Calculated properties

Task: estimate the PBEsol result for Mg segregated to the coincidence interface between Mo(110) and Ti(0001) (one solute atom per 1.05 nm², matched at 15:14 surface cells, rotated by 0.4°, Ti strained by 1.4% and -0.6%) (remark: not checked against measurements; an idealized interface, with no sites tried inside the Ti; the partner has distorted; a lower, rearranged form isn't counted).
Answer: ΔE_seg for the most stable segregation site, bulk Mo substitutional reference (negative = attractive) 0.05 eV

Q: What does PBEsol give for Zr-doped Σ13 (510)[001] symmetric tilt grain boundary in bcc Mo (one solute atom per 0.76 nm²) (remark: the same calculation in r2SCAN missed its lab check)?
A: The ΔE_seg for the most stable segregation site, bulk Mo substitutional reference (negative = attractive) is -1.20 eV.

Q: What does r2SCAN give for Ga at the Mo/SiO2 coincidence phase boundary, (110) plane of Mo against the O-terminated (0001) plane of α-quartz SiO2 (substituting on the most compressed Mo site, one solute atom per 1.19 nm², matched at 17:6 surface cells, rotated by 4.7°, SiO2 strained by -0.9% and -4.3%) (remark: not checked against measurements; an idealized interface, with no sites tried inside the SiO2; the partner has distorted)?
A: The impurity segregation energy with respect to the substitutional position in bulk Mo (negative = attractive) is 0.16 eV.

Task: estimate the PBEsol result for Pd at the coincidence interface of Mo(110) with bcc Ta(110) (one solute atom per 0.63 nm², matched at 9:8 surface cells, rotated by 19.5°, Ta strained by 1.1% and 1.1%) (remark: not checked against measurements; an idealized interface, with no sites tried inside the Ta; an atom of the conductor has entered the other material).
Answer: ΔE_seg for the most stable segregation site, bulk Mo substitutional reference (negative = attractive) -1.06 eV

Q: What does RPBE give for Ge at the coincidence interface of Mo(110) with Si-terminated 3C-SiC(111) (one solute atom per 0.84 nm², matched at 6:5 surface cells, rotated by 19.5°, SiC strained by 2.3% and 0.2%) (remark: not checked against measurements; an idealized interface, with no sites tried inside the SiC)?
A: The ΔE_seg for the most stable segregation site, bulk Mo substitutional reference (negative = attractive) is -0.41 eV.

Task: estimate the r2SCAN result for Co segregant at the N-terminated Mo(110)/TiN(111) coincidence interface (substituting for Mo 2.9 Å from the interface plane, one solute atom per 0.98 nm², matched at 14:13 surface cells, rotated by 0.8°, TiN strained by 0.2% and -2.7%) (remark: not checked against measurements; an idealized interface, with no sites tried inside the TiN).
Answer: impurity segregation energy with respect to the substitutional position in bulk Mo (negative = attractive) -0.26 eV

Q: What does RPBE give for Ni at the coincidence interface of Mo(110) with Ta-terminated WC-type TaN(0001) (one solute atom per 1.05 nm², matched at 15:14 surface cells, rotated by 0.4°, TaN strained by 1.4% and -0.7%) (remark: not checked against measurements; an idealized interface, with no sites tried inside the TaN)?
A: The ΔE_seg for the most stable segregation site, bulk Mo substitutional reference (negative = attractive) is -0.47 eV.

Task: estimate the r2SCAN result for Sb segregated to the coincidence interface between Mo(110) and Ru(0001) (substituting on the most compressed Mo site, one solute atom per 1.05 nm², matched at 15:16 surface cells, rotated by 24.7°, Ru strained by 3% and 0.9%) (remark: not checked against measurements; an idealized interface, with no sites tried inside the Ru).
Answer: impurity segregation energy with respect to the substitutional position in bulk Mo (negative = attractive) -0.40 eV

Q: What does r2SCAN give for V at the coincidence interface of Mo(110) with β-Si3N4(0001) (substituting on the most compressed Mo site, one solute atom per 1.05 nm², matched at 15:2 surface cells, rotated by 19.5°, Si3N4 strained by 3.6% and 1.5%) (remark: not checked against measurements; an idealized interface, with no sites tried inside the Si3N4)?
A: The impurity segregation energy with respect to the substitutional position in bulk Mo (negative = attractive) is -0.27 eV.